First-principles data

PdAu, thin (100)-oriented layer, approximately 9 Å in thickness, {0001}-oriented in the parent hexagonal frame, silver in place of the outermost gold | PBEsol | mean density of states in a window of roughly ±0.2 eV centred on E_F: 0.699 states/eV per atom
La3Pd (space group Cmcm), point defect V_La× (15-fold site), 24-atom supercell | PBEsol | mean density of states in a window of roughly ±0.4 eV centred on E_F: 1.324 states/eV per atom
Al3BAs2P2 (space group Cm) | GFN1-xTB (tight binding) | V/N: 19 A^3/atom
IrAl3 (space group P42/mnm) | PBEsol | calculated E_gap: 0.0 eV
Au8SiGeO8 (space group P-4) | r2SCAN (remark: doubtful: two programs disagree under PBEsol) | nearest-neighbor distance averaged over all atoms: 1.872 Å | unit cell dimension a: 7.128 Å | lattice constant c: 5.420 Å
Gd2Si2O7 (gadolinium pyrosilicate) (space group P21/c) | PBEsol | smallest interatomic separation: 1.631 Å
Co2PdNi3 (space group C2/m), (100) surface, 8.2 Å film | HSE06 | magnetic moment per atom: 1.2 μ_B/atom
IrRh2Pt (space group P4/mmm), (1 1 0) slab, d_slab = 9.6 Å | TM | workfunction: 5.4 eV